First-principles data

r²SCAN predicts that Rb2AuInBr4 (P2/m) (remark: without LO-TO splitting) has an ω_max(Γ) of 210 1/cm.